Calculated properties

Calculations on Co at the Σ7 (321)[-111] symmetric tilt grain boundary in bcc W (one solute atom per 0.94 nm²) with r2SCAN (remark: not checked against measurements) yield a free-surface segregation energy from a substitutional site in bulk W (negative if bound) (solute at its most stable site on either fracture surface) of -1.19 eV.